First-principles data

Crystal, Space group, Case, Method, Result
Ru-Pt compound Ru2Pt, P-3m1, at 20 GPa, r²SCAN, magnetic moment 0.5 μ_B/atom
Co-Cu-Al compound CoCuAl, I4mm, -, PBEsol+DMFT, largest persistent d-electron local moment in the paramagnet 0.194 μ_B; max. instantaneous d moment 1.370 μ_B; quasiparticle mass enhancement 1/Z 1.376
Mo4GaTe4Se4, F-43m, -1.5% biaxial strain in the (001) plane, r²SCAN, DOS within ~0.4 eV of E_F 0.473 states/eV per atom; near-E_F spin polarization -25.63 %; largest single-site spin moment (m_max) 0.225 μ_B
ordered Cs0.5Rb0.5CuF3, I422, at 6 GPa, PET-MAD-S 1.6 (machine-learned potential), average volume per atom 13 A^3/atom